Computed values

TiSiC$_2$ (Cm, #8), C-site As (site 8 of 8), 1 in 24
functional: DFT (PBE)
M$_{tot}$ per cell: 1 μB
largest local spin magnetic moment μ$_{spin}$: 0.093 μB